We ran TASK on an O vacancy with 2 N in place of 2 O beside it near the interface of orthorhombic HfO2(100) on amorphous SiO2 (in o-HfO2, 0.3 Å away from interface 1) (remark: one site in one model; a metastable level in HSE06; includes a wider rearrangement of the stack; the same calculation in HSE06 missed its lab check) and found that its transition level above valence band of orthorhombic HfO2 (+3/+2) is 1.36 eV.